Computed values

* CuC2N3 (Cmcm), +3.6% shear strain between [001] and [100]: r2SCAN+D3(BJ) median optical transition energy E$_{med}$ 5.550 eV, ΔE vs. the undeformed cell -0.009 meV/atom, shear stress component 0.022 GPa
* NbSTe (Cm), at 1.5 GPa: r2SCAN+rVV10 a-axis lattice constant 26.56 Å, unit cell dimension b 3.489 Å, lattice constant c 6.037 Å, density ρ 6.100 g/cc, ⟨d$_{NN}$⟩ 2.562 Å, shortest S nearest-neighbour distance 2.413 Å